Crystal, Space group, System, Method, Remark, Result
ZrMoN2, P-6m2, -, PBEsol, -, density of states within about 0.4 eV of the Fermi level 0.287 states/eV per atom
Pt2SSe3, P3m1, -, LDA, -, density of states within about 0.4 eV of the Fermi level 0.235 states/eV per atom
MoSi3C4, P3m1, -, GFN1-xTB (tight binding), "doubtful: the average over energy may be far from the value at the Fermi level itself, and can even change the other way", density of states within about 0.4 eV of the Fermi level 0.375 states/eV per atom
hexagonal close-packed aluminium, -, "neutral single vacancy, 72-atom supercell", PBEsol, doubtful, density of states within about 0.4 eV of the Fermi level 0.475 states/eV per atom
VTaO4, F222, -, PBEsol, -, density of states within about 0.4 eV of the Fermi level 0.491 states/eV per atom; spin polarisation near the Fermi level 91.38 %; largest spin moment on one atom 1.772 μB
Ca2SnGe2, P4/mbm, -, PBEsol, -, density of states within about 0.4 eV of the Fermi level 0.383 states/eV per atom
rock-salt VC, Fm-3m, -, optB88-vdW, -, density of states within about 0.4 eV of the Fermi level 0.586 states/eV per atom
Ta2W2GeSi7, Imm2, "neutral Si vacancy (site 4 of 7), 24-atom supercell", PBE, -, density of states within about 0.4 eV of the Fermi level 0.376 states/eV per atom
TaNbAsP, Imm2, "As-site Ge, 1/9 substitution", r2SCAN, -, density of states within about 0.4 eV of the Fermi level 0.232 states/eV per atom
L12 lanthanum tristannide, Pm-3m, -, r2SCAN, -, density of states within about 0.4 eV of the Fermi level 0.534 states/eV per atom
fcc zirconium, -, -, LDA, -, "density of states within about 0.4 eV of the Fermi level 1.424 states/eV per atom; Drude plasma energy (mean over directions) 6.920 eV; resistivity times mean free path, ρλ (mean over directions) 5.647 10⁻¹⁶ Ω m²"
Ni3RuSi8, Pm-3m, -, optB88-vdW, doubtful, density of states within about 0.4 eV of the Fermi level 0.230 states/eV per atom
CoNi2Si6, Immm, "Si-site As (next to 2 Co and 2 Ni), 1/24 substitution", PBE, -, density of states within about 0.4 eV of the Fermi level 0.200 states/eV per atom
Cu3O4, Fd-3m, -, PBE, -, density of states within about 0.4 eV of the Fermi level 0.859 states/eV per atom; spin polarisation near the Fermi level 21.20 %; largest spin moment on one atom 0.516 μB
Na2BaNBr, P4/mmm, "Na-site Cd, with 6.25% cadmium", PBEsol, -, density of states within about 0.4 eV of the Fermi level 0.209 states/eV per atom
Hf2Zr2TiN5, R3m, "Hf-site Pb (site 2 of 2), 1/8 substitution", r2SCAN+rVV10, -, density of states within about 0.4 eV of the Fermi level 0.305 states/eV per atom